Simulation summary

Within r2SCAN, Au3Bi in R-3m is found to have an interband ε2 (0.5 eV) of 64, an interband ε2 (0.75 eV) of 45, an interband ε2 (1 eV) of 34, an interband ε2 (1.25 eV) of 38, an interband ε2 (1.5 eV) of 35 and an interband ε2 (2 eV) of 29.

Ti3TaRh in C2/m was studied in r2SCAN, where its interband ε2 (0.5 eV) equals 88, its interband ε2 (0.75 eV) equals 54, its interband ε2 (1 eV) equals 47, its interband ε2 (1.25 eV) equals 41, its interband ε2 (1.5 eV) equals 35 and its interband ε2 (2 eV) equals 24.

ordered AgTe0.5Se1.5 in Immm was studied in r2SCAN, where its interband ε2 (3 eV) equals 9.3 and its interband ε2 (5 eV) equals 5.2.

YIr2PdB in P4/mmm was studied in r2SCAN, where its interband ε2 (0.5 eV) equals 21, its interband ε2 (0.75 eV) equals 25, its interband ε2 (1 eV) equals 31, its interband ε2 (1.25 eV) equals 21, its interband ε2 (1.5 eV) equals 19 and its interband ε2 (2 eV) equals 22.

Co2Ni in I4_1/amd was studied in r2SCAN, where its interband ε2 (3 eV) equals 18 and its interband ε2 (5 eV) equals 4.0.

Within r2SCAN, BaZnIn4 in Cmcm is found to have an interband ε2 (0.5 eV) of 128, an interband ε2 (0.75 eV) of 75, an interband ε2 (1 eV) of 48, an interband ε2 (1.25 eV) of 40, an interband ε2 (1.5 eV) of 34 and an interband ε2 (2 eV) of 20.

Sc2RuB6 in Pbam was studied in r2SCAN, where its interband ε2 (3 eV) equals 17 and its interband ε2 (5 eV) equals 9.5.

SrPd6Sb4 in P-6m2 was studied in r2SCAN, where its interband ε2 (3 eV) equals 9.2 and its interband ε2 (5 eV) equals 7.1.

Hf2Cd in I4/mmm was studied in r2SCAN, where its interband ε2 (3 eV) equals 19 and its interband ε2 (5 eV) equals 7.3.

Within r2SCAN, Li5SnAs3 in C2/c is found to have an interband ε2 (0.5 eV) of 13, an interband ε2 (0.75 eV) of 9.5, an interband ε2 (1 eV) of 7.4, an interband ε2 (1.25 eV) of 6.6, an interband ε2 (1.5 eV) of 6.0 and an interband ε2 (2 eV) of 6.0.

Zr2NiRhCu2In2 in P-4m2 was studied in r2SCAN, where its interband ε2 (0.5 eV) equals 20, its interband ε2 (0.75 eV) equals 28, its interband ε2 (1 eV) equals 43, its interband ε2 (1.25 eV) equals 26, its interband ε2 (1.5 eV) equals 18 and its interband ε2 (2 eV) equals 16.

ZnIn in P21/m was studied in r2SCAN, where its interband ε2 (3 eV) equals 8.6 and its interband ε2 (5 eV) equals 1.6.